{"formula": "Pd8Sn3", "sg": "#12", "xc": "DFT-PBEsol", "elastic Debye temperature [K]": 254.5}
{"formula": "Sr2Bi2O7", "sg": "#12", "xc": "DFT-PBEsol", "elastic Debye temperature [K]": 224.7}
{"formula": "TaRu3", "sg": "#139", "case": "constrained to the TaAl3 lattice", "xc": "DFT-PBEsol", "elastic Debye temperature [K]": 372.9}
{"formula": "Cu2MnTiS4", "sg": "#42", "xc": "SevenNet-0+D3(BJ) (machine-learned potential)", "elastic Debye temperature [K]": 202.3}
{"formula": "BaZn2Si", "sg": "Pmmn", "xc": "PET-OMat-S (machine-learned potential)", "elastic Debye temperature [K]": 267.1}
{"formula": "CdBe2ZnS4", "sg": "#156", "xc": "DFT-PBEsol", "elastic Debye temperature [K]": 387.9}
{"formula": "RhInCu2", "sg": "#25", "case": "constrained to the RhAgCu2 lattice", "xc": "DFT (r2SCAN)", "elastic Debye temperature [K]": 342.1}
{"formula": "LiSr2AgO4", "sg": "#123", "xc": "vdW-DF2", "elastic Debye temperature [K]": 378.8}